DFT results

Q: What does scalar-relativistic LDA give for an isolated N⁰–Tc⁰ atom pair (lowest unrestricted SCF solution located) (remark: unlike r2SCAN's)?
A: The difference between the numbers of majority- and minority-spin electrons at 0.15 Å is 0.00 and the difference between the numbers of majority- and minority-spin electrons at 1 Å is 0.00.